- amorphous SiO₂ with 4.1 OH/nm², band of the wag of CH2 bonded to C and N (mixed with the umbrella of CH3 bonded to C; 2 modes per cell) at the reacting site before the step O-H* + (O)2Hf(NEtMe)2* → (O)3Hf(NEtMe)* + HNEtMe (earlier: Hf(NEtMe)4 binds at O-H and loses NEtMe as HNEtMe, then the grafted group loses NEtMe as HNEtMe to another O-H), 1.5 nm² cell: r²SCAN+rVV10 (remark: not checked against measurements; one small patch, and a learned potential made the glass) IR intensity per cell with the field normal to the surface 1.3 km/mol